Simulation summary

The neutral Va_In defect in cubic InMnV6 (Pm-3) (32-atom cell, μ_i = μ_i(pure element)) was studied in GGA-PBEsol, where its E_form equals 2.77 eV.
Within GAM, a neutral Cd interstitial in Cd5Hg2ZnS8 (P1) (32-atom cell, from the pure elements) (remark: doubtful: it includes the strain energy of another functional's geometry) is found to have an E_form of 1.77 eV.
The neutral Vac_Co defect in cubic Co4IrTa (F-43m) (24-atom cell, μ_i = μ_i(pure element)) was studied in DFT-LDA (remark: doubtful: it includes the strain energy of another functional's geometry), where its E_form equals 1.77 eV.
Within HSE, the neutral Te_Cd defect in orthorhombic Zn2CdSTe2 (C222) (24-atom cell, μ_i = μ_i(pure element)) (remark: doubtful: it includes the strain energy of another functional's geometry) is found to have an E_form of 2.47 eV.
The neutral He_i defect in monoclinic SnTl2HgI4 (C2/m) (24-atom cell, μ_i = μ_i(pure element)) was studied in r²SCAN, where its E_form equals 0.39 eV.
A neutral O interstitial in SrNi4SbAs2 (P4/mmm) (32-atom cell, from the pure elements) was studied in GGA-PBEsol, where its E_form equals -1.47 eV.
The neutral Vac_Al defect in orthorhombic AlInBSb3 (Imm2) (30-atom cell, μ_i = μ_i(pure element)) was studied in OFR2 (remark: doubtful: it includes the strain energy of another functional's geometry), where its E_form equals 1.66 eV.
The neutral Vac_N defect (site 4 of 5) in monoclinic Al3Ga3N5P (Pm) (24-atom cell, μ_i = μ_i(pure element)) was studied in vdW-DF-cx (remark: doubtful: it includes the strain energy of another functional's geometry), where its E_form equals 3.50 eV.
Within HSE, the neutral Vac_Se defect in tetragonal Zn2Pd8Se (P4/mmm) (44-atom cell, μ_i = μ_i(pure element)) (remark: doubtful: it includes the strain energy of another functional's geometry) is found to have an E_form of 3.05 eV.
A neutral Cu vacancy (site 2 of 2) in PtCu6Zn (P4/mmm) (32-atom cell, from the pure elements) was studied in GGA-PBEsol, where its E_form equals 1.17 eV.
Within HSE, the neutral Vac_Ti defect in orthorhombic MnTiO4 (Cccm) (36-atom cell, μ_i = μ_i(pure element)) (remark: doubtful: it includes the strain energy of another functional's geometry) is found to have an E_form of 16.17 eV.
The neutral Vac_Si defect (next to 3 Ge and 1 Si) in tetragonal ordered Ge0.375Si0.625 (I-42m) (64-atom simulation cell, Ge-rich chemical potentials) was studied in SevenNet-0 (machine-learned potential), where its E_form equals 1.60 eV.
Within r2SCAN+D3(BJ), the neutral Va_Pd defect in tetragonal Au2Pd2V (I4/mmm) (25-atom cell, μ_i = μ_i(pure element)) (remark: doubtful: it includes the strain energy of another functional's geometry) is found to have an E_form of 2.19 eV.
A neutral Ce-on-Co antisite in CeCoSi (P4/nmm) (24-atom cell, from the pure elements) was studied in PET-OMat-S (machine-learned potential), where its E_form equals 2.94 eV.
The neutral Hf_i defect in cubic ordered BaHf0.5Zr0.5O3 (Fm-3m) (40-atom cell, μ_i = μ_i(pure element)) was studied in GGA-PBEsol (remark: doubtful: two programs disagree under PBEsol), where its E_form equals 7.39 eV.
The neutral Al_Sc defect in hexagonal Al2Ag3Sc (P6_3/mmc) (36-atom cell, μ_i = μ_i(pure element)) was studied in HSE (remark: doubtful: it includes the strain energy of another functional's geometry), where its E_form equals 1.78 eV.
Within GGA-PBEsol, the neutral Vac_Ni defect in monoclinic NiPtSb4 (P2/m) (24-atom cell, μ_i = μ_i(pure element)) is found to have an E_form of 1.85 eV.
Within r2SCAN+D3(BJ), the neutral Li_i defect in monoclinic ordered SnSSe0.75Te0.25 (Pm) (24-atom cell, μ_i = μ_i(pure element)) is found to have an E_form of -1.98 eV.
The neutral Vac_Sn defect (site 3 of 5) in orthorhombic ordered Si0.5Sn0.5 (Imm2) (30-atom simulation cell, Sn-rich chemical potentials) was studied in r²SCAN (remark: doubtful: a label or description may not fit the structure that was computed), where its E_form equals 2.28 eV.
Within vdW-DF-cx, the neutral Ag_Mg defect (next to 6 Ag and 2 Mg) in rhombohedral Ag3Mg4 (R-3) (28-atom simulation cell, Ag-rich chemical potentials) (remark: doubtful: it includes the strain energy of another functional's geometry) is found to have an E_form of -0.27 eV.
The neutral Te_i defect in trigonal PtZrSe2Te2 (P-3m1) (24-atom cell, μ_i = μ_i(pure element)) was studied in PET-OMat-S (machine-learned potential) (remark: doubtful: it includes the strain energy of another functional's geometry), where its E_form equals 2.25 eV.
The neutral Vac_As defect (site 1 of 4) in monoclinic AlGa6As4Sb3 (Cm) (42-atom cell, μ_i = μ_i(pure element)) was studied in MACE-MPA-0 (machine-learned potential), where its E_form equals 2.08 eV.
The neutral Ta_Nb defect in rhombohedral NbTa2TiC3 (R3m) (28-atom cell, μ_i = μ_i(pure element)) was studied in PET-OMat-S (machine-learned potential), where its E_form equals -0.09 eV.
The neutral H_i defect in cubic Ba6Na16N (Im-3m) (46-atom cell, μ_i = μ_i(pure element)) was studied in GGA-PBEsol, where its E_form equals -0.79 eV.
Within r²SCAN, the neutral Vac_Ba defect (16-fold site) in hexagonal Al5Ba5Si (P-6m2) (44-atom cell, μ_i = μ_i(pure element)) (remark: doubtful) is found to have an E_form of 1.49 eV.
Within optB88-vdW, the neutral H_i defect in rhombohedral CdCsN3O6 (R3) (33-atom cell, μ_i = μ_i(pure element)) (remark: doubtful: it includes the strain energy of another functional's geometry) is found to have an E_form of 0.57 eV.
Within r²SCAN, the neutral He_i defect in tetragonal Pt12NbTi3 (P4/mmm) (32-atom cell, μ_i = μ_i(pure element)) is found to have an E_form of 4.13 eV.
Within MACE-MPA-0 (machine-learned potential), the neutral Vac_As defect in orthorhombic RuMgAs (Pnma) (24-atom cell, μ_i = μ_i(pure element)) is found to have an E_form of 2.38 eV.
Within r²SCAN, the neutral Ga_Pt defect (next to 4 Hf and 8 Pt) in tetragonal GaPt6Hf (P4/mmm) (32-atom cell, μ_i = μ_i(pure element)) is found to have an E_form of 0.20 eV.
Within GGA-PBEsol, the neutral Cu_i defect in monoclinic SnCuScS3 (P2_1/m) (36-atom cell, μ_i = μ_i(pure element)) is found to have an E_form of 0.82 eV.
Within r2SCAN+SOC, the neutral Vac_In defect (11-fold site) in tetragonal In5IrZr (P4/mmm) (28-atom cell, μ_i = μ_i(pure element)) (remark: doubtful: it includes the strain energy of another functional's geometry) is found to have an E_form of 0.72 eV.
Within HSE, the neutral Vac_Cs defect in tetragonal ordered CsMg0.5Cd0.5Bi (P-4m2) (24-atom cell, μ_i = μ_i(pure element)) (remark: doubtful: it includes the strain energy of another functional's geometry) is found to have an E_form of 1.64 eV.